DFT results

Within DFT (r2SCAN), interfacial Sn in the Rh(111)/N-TiN(111) coincidence interface (N-terminated TiN) (Γ = 1/1.00 atoms/nm², 16:13 interface supercell, twisted by 13.9°, TiN lattice strained -0.4% and -0.4%) (remark: this method missed its lab check; an idealized interface, with no sites tried inside the TiN; the host has moments that may be an artifact) is found to have a Rice-Wang change in cleavage work per impurity atom (negative when embrittling), impurity left on the Rh side of the cleaved interface of -1.25 eV and a change in work of separation per unit area (solute on the Rh fracture surface) of -0.20 J/m^2. Within DFT (r2SCAN), Mg at the Mo/β-Si₃N₄ coincidence phase boundary, (110) plane of Mo against (0001) plane of β-Si₃N₄ (Γ = 1/1.05 atoms/nm², 15:2 interface supercell, twisted by 19.5°, Si₃N₄ lattice strained 3.6% and 1.5%) (remark: this method missed its lab check; an idealized interface, with no sites tried inside the Si3N4; the fracture surfaces are metastable; the parted face has a broken bond, near which the guest sits; includes a transfer of charge that parted faces wouldn't have) is found to have a change in ideal work of separation per segregant atom, Rice-Wang thermodynamic model, segregant on the Si₃N₄ fracture surface (negative if embrittling) of -2.67 eV and a change in Griffith work of interfacial separation due to the solute, per unit area, solute on the Si₃N₄ free surface after cleavage of -0.41 J/m^2. Within DFT (r2SCAN), In impurity in the Σ27 (115)/[11̄0] symmetrical tilt grain boundary of fcc Cu (one segregated atom for every 1.00 nm² of boundary) (remark: only its sign was checked against measurements) is found to have a Rice-Wang change in cleavage work per impurity atom (negative when embrittling), impurity at its minimum-energy site on either cleaved surface of -0.72 eV and a change in work of separation per unit area (solute at its most stable site on either fracture surface) of -0.12 J/m^2. sigma-5 (210)[001] symmetric tilt grain boundary in fcc Au with C impurity (one segregated atom for every 0.76 nm² of boundary) was studied in DFT-PBEsol (remark: only its sign in r2SCAN was checked against measurements), where its Rice-Wang change in cleavage work per impurity atom (negative when embrittling), impurity at its minimum-energy site on either cleaved surface equals -0.39 eV. interstitial N at the coincidence interface of Al-terminated θ-CuAl2(001) with Ta-terminated WC-type TaN(0001) (one solute atom per 1.08 nm², matched at 3:15 surface cells, rotated by 15°, TaN strained by 0.1% and -3.7%) was studied in RPBE (remark: the same calculation in r2SCAN missed its lab check; an idealized interface, with no sites tried inside the TaN; the conductor would break within itself first; the fracture surfaces are metastable), where its change in ideal work of separation per segregant atom, Rice-Wang thermodynamic model, segregant on the TaN fracture surface (negative if embrittling) equals -1.01 eV. Within DFT-PBEsol, copper substituted for scandium at the coincidence-site-lattice (CSL) interface of Al₃Sc(111) and Ti(0001) (one solute atom per 0.87 nm², with Ti strained -1.6% and -1.6% to fit a 1:4 surface-cell match at 0° rotation) (remark: the same calculation in r2SCAN missed its lab check; an idealized interface, with no sites tried inside the Ti; the conductor would break within itself first) is found to have a change in ideal work of separation per segregant atom, Rice-Wang thermodynamic model, segregant on the Al₃Sc fracture surface (negative if embrittling) of 0.63 eV. Al (fcc) sigma-3 (111)[11̄0] symmetric tilt grain boundary containing F (one segregated atom for every 0.83 nm² of boundary) was studied in DFT-PBEsol (remark: only its sign in r2SCAN was checked against measurements), where its Rice-Wang change in cleavage work per impurity atom (negative when embrittling), impurity at its minimum-energy site on either cleaved surface equals -1.53 eV. Within DFT (r2SCAN), Cu substituting for Al at the coincidence interface of IrAl(110) with O-terminated α-quartz SiO2(0001) (one solute atom per 1.27 nm², matched at 10:6 surface cells, rotated by 0°, SiO2 strained by 1.4% and -0.6%) (remark: this method missed its lab check; an idealized interface, with no sites tried inside the SiO2; the partner has distorted; the host has moments that may be an artifact; the conductor would break within itself first; the fracture surfaces are metastable; the bare oxygen-rich face may have a lower form) is found to have a change in ideal work of separation per segregant atom, Rice-Wang thermodynamic model, segregant on the IrAl fracture surface (negative if embrittling) of -1.04 eV and a change in Griffith work of interfacial separation due to the solute, per unit area, solute on the IrAl free surface after cleavage of -0.13 J/m^2. In at the coincidence interface of Mo(110) with Si-terminated 3C-SiC(111) (one solute atom per 0.84 nm², matched at 6:5 surface cells, rotated by 19.5°, SiC strained by 2.3% and 0.2%) was studied in DFT (r2SCAN) (remark: this method missed its lab check; an idealized interface, with no sites tried inside the SiC), where its Rice-Wang change in cleavage work per impurity atom (negative when embrittling), impurity left on the Mo side of the cleaved interface equals -2.24 eV and its change in work of separation per unit area (solute on the Mo fracture surface) equals -0.43 J/m^2. Within DFT-PBEsol, S at the (20-21)[1-210] symmetric tilt grain boundary in hcp Ru (one solute atom per 0.72 nm²) (remark: only its sign in r2SCAN was checked against measurements) is found to have a Rice-Wang change in cleavage work per impurity atom (negative when embrittling), impurity at its minimum-energy site on either cleaved surface of -3.38 eV. germanium segregated at the Ru(0001)∥O-terminated α-quartz SiO₂(0001) coincidence interface (Γ = 1/0.82 atoms/nm², 13:4 interface supercell, twisted by 13.9°, SiO₂ lattice strained -0.9% and -0.9%) was studied in DFT-PBEsol (remark: the same calculation in r2SCAN missed its lab check; an idealized interface, with no sites tried inside the SiO2; the fracture surfaces are metastable; the bare oxygen-rich face may have a lower form), where its Rice-Wang change in cleavage work per impurity atom (negative when embrittling), impurity left on the Ru side of the cleaved interface equals -0.53 eV. Within RPBE, Na at the bcc Mo Σ9 (114)[11̄0] symmetric tilt GB (one segregated atom for every 0.84 nm² of boundary) (remark: only its sign in r2SCAN was checked against measurements) is found to have an effect of solute on work of separation, per solute atom, Rice-Wang (positive = cohesion-enhancing, negative = embrittling), without solute rearrangement to other surface sites of -1.75 eV. Rh (fcc) sigma-3 (112)[11̄0] symmetric tilt grain boundary containing Nb (one segregated atom for every 0.71 nm² of boundary) was studied in DFT (r2SCAN) (remark: only its sign was checked against measurements), where its Rice-Wang change in cleavage work per impurity atom (negative when embrittling), impurity at its minimum-energy site on either cleaved surface equals -0.35 eV and its change in work of separation per unit area (solute at its most stable site on either fracture surface) equals -0.08 J/m^2. the Mn-for-W substitution at the coincidence interface of Si-terminated 3C-SiC(111) on tetragonal WSi₂(110) (Γ = 1/0.71 atoms/nm², 4:9 interface supercell, twisted by 0.2°, SiC lattice strained -1.7% and -2.5%) was studied in DFT-PBEsol (remark: the same calculation in r2SCAN missed its lab check; an idealized interface, with no sites tried inside the SiC; includes a transfer of charge that parted faces wouldn't have), where its change in ideal work of separation per segregant atom, Rice-Wang thermodynamic model, segregant on the SiC fracture surface (negative if embrittling) equals 2.12 eV. Within DFT (r2SCAN), Ti replacing Ru at the coincidence heterointerface of RuAl(110) and the N-terminated (111) face of TiN (Γ = 1/1.64 atoms/nm², 13:21 interface supercell, twisted by 11.3°, TiN lattice strained 1.7% and -1.2%) (remark: this method missed its lab check; an idealized interface, with no sites tried inside the TiN; the host has moments that may be an artifact) is found to have a change in ideal work of separation per segregant atom, Rice-Wang thermodynamic model, segregant on the RuAl fracture surface (negative if embrittling) of 1.60 eV and a change in Griffith work of interfacial separation due to the solute, per unit area, solute on the RuAl free surface after cleavage of 0.16 J/m^2. Within DFT-PBEsol, Mo replacing Ti at the (113) twin boundary in C54-phase TiSi₂ (1 solute atom per 0.72 nm², axes chosen with a < b < c) (remark: not checked against measurements; the fracture surfaces are metastable) is found to have a Rice-Wang change in cleavage work per impurity atom (negative when embrittling), impurity at its minimum-energy site on either cleaved surface of -0.11 eV.